Simulation summary

## amorphous SiO$_{2}$ with 4.1 OH/nm², band of the O-H stretch of hydrogen-bonded OH bonded to Hf and Si (one mode per cell) at the reacting site before the step O-H* + O-HfBr3* → (O)2HfBr2* + HBr (earlier: HfBr4 binds at O-H and loses Br as HBr), 1.5 nm² surface cell
DFT-PBEsol results
remark: not checked against measurements; one small patch, and a learned potential made the glass; rough, from few k-points
total in-plane IR intensity per cell (both components added): 2100 km/mol